First-principles data

hydroxylated monoclinic HfO2(001), with 7.6 bridging OH per nm², Hf atom (in ClHf; bonded to Cl, and to 4 O of the surface) of the adsorbed product of the step O-H* + (O)2HfCl2* → (O)3HfCl* + HCl (earlier: HfCl4 binds at O-H and loses Cl as HCl, then the grafted group loses Cl as HCl to another O-H), coverage 0.95 per nm²
functional: r2SCAN ΔSCF on r2SCAN+rVV10 geometries
remark: its lab check passed, but had no case like this; the product may have lower forms; less sure for a transition metal in a compound
Hf 4f7/2 binding energy shift relative to the substrate peak: -0.35 eV
Hf 4f7/2 BE shift from the substrate line (initial-state part only): -0.62 eV
relaxation contribution to the Hf 4f7/2 chemical shift with respect to the substrate peak: 0.27 eV